First-principles data

Within G0W0@ωB97X-D3(BJ)//ωB97X-D3(BJ), gaseous NbOBr3 (name: tribromooxoniobium) (remark: not checked against measurements) is found to have a binding energy of occupied level 1 counted down from the HOMO, degenerate levels counted once of 11.1 eV, a binding energy of occupied level 2 counted down from the HOMO, degenerate levels counted once of 11.2 eV, a binding energy of occupied level 3 counted down from the HOMO, degenerate levels counted once of 11.6 eV, a binding energy of occupied level 4 counted down from the HOMO, degenerate levels counted once of 12.0 eV, a binding energy of occupied level 5 counted down from the HOMO, degenerate levels counted once of 12.8 eV and a binding energy of occupied level 6 counted down from the HOMO, degenerate levels counted once of 13.0 eV.
A Ga atom (neighbours O at 1.84, 1.85 and 1.87 Å; H at 1.59 Å; nearest metal Ga at 3.27 Å; 1.59 Å from the defect) at an O vacancy holding one H (charge +1; as H on metal; the missing O was bonded to 2 In and 1 Ga; nearest metals Ga at 1.7 Å, In at 2.4 Å, In at 2.6 Å, In at 3.3 Å and In at 3.6 Å) in amorphous In-Ga-Zn oxide (In:Ga:Zn = 4:1:1) was studied in DFT (r2SCAN) (remark: not checked against measurements; a learned potential made the glass; without the cell's charged background, about 0.2 eV higher per unit of positive charge; with the core hole its sign may differ), where its Ga 1s binding energy shift in the initial-state approximation, relative to the Ga mean in the pristine film equals 0.22 eV and its initial-state Ga 1s core-level binding energy shift relative to the same atom in the defect-free structure equals 0.44 eV.
Within G0W0@ωB97X-D3(BJ)//ωB97X-D3(BJ), gaseous MoI (name: molybdenum monoiodide) (remark: not checked against measurements) is found to have a binding energy of occupied level 7 counted down from the HOMO, degenerate levels counted once of 10.5 eV and a binding energy of occupied level 8 counted down from the HOMO, degenerate levels counted once of 19.8 eV.
The removal of one surface atom as Ta(g) on initially unpassivated tantalum (110) surface with oxygen adsorbed to an areal density of 3.3 atoms/nm² (0.92 nm² surface cell) was studied in r2SCAN+rVV10 (remark: not checked against measurements; an upper bound), where its E_removal (easiest site found, any ligands from the surface) equals 9.78 eV.
a C vacancy with added 3 H near the interface of nitrided SiO2 on the polar faces of 4H-SiC (d = 3.8 Å into 4H-SiC, interface 1, 4H-SiC (0001) (Si face)/nitrided SiO₂) was studied in TASK (remark: one site in one model; one charge is only metastable; the same calculation in HSE06 missed its lab check), where its (+3/+1) charge transition level above the VBM of 4H-SiC equals -0.29 eV and its (+2/+1) charge transition level above the VBM of 4H-SiC equals -1.44 eV.
Within DD-r2SCAN, interstitial C next to interstitial O in 4H-SiC [P63mc] (net spin 0 μB at charge 0 and 1 μB at charge -1, in a metastable form at charge 0) is found to have a configuration-coordinate difference ΔQ between the q = 0 and q = -1 equilibrium geometries of 0.76 amu^½ Å and a maximum atomic displacement between charge states 0 and -1 of 0.06 Å.
Within r2SCAN with HSE06 band edges, a carbon atom occupying an aluminum lattice site in InAl₃As₄ [P4̄3m] (ordered alloy, under the most favorable growth conditions for the defect, Δμ_C = 0 eV and Δμ_Al = -1.25 eV relative to the elemental phases) (remark: not checked against measurements) is found to have a formation energy at the VBM for charge state +1 of 3.36 eV, a formation energy at the VBM for charge state 0 of 4.61 eV, a formation energy at the VBM for charge state -1 of 6.19 eV, a formation energy at the VBM for charge state -2 of 8.22 eV and a formation energy for EF in the middle of the band gap of 4.44 eV.
Within r2SCAN+rVV10, a loss peak (mostly the O-H stretch of hydrogen-bonded OH bonded to La and Si; the higher in wavenumber of 2 such) in the infrared difference spectrum (after less before, reacting groups only, field normal to the surface, 20 cm-1 line width) of the step La-O-H* + Hf(NMe2)4 → La-O-Hf(NMe2)3* + HNMe2 (earlier: LaCp3 binds at O-H and loses Cp as CpH, then H2O replaces the grafted group's Cp with OH, releasing CpH (twice)) on hydroxylated α-cristobalite SiO₂(101) (single silanols, 4.9 OH/nm²) (cell area 1.6 nm²) (remark: such values missed their lab check in r2SCAN+rVV10; other bonds also changed, which the equation doesn't show; the product may have lower forms) is found to have a harmonic vibrational frequency of 3297 cm⁻¹.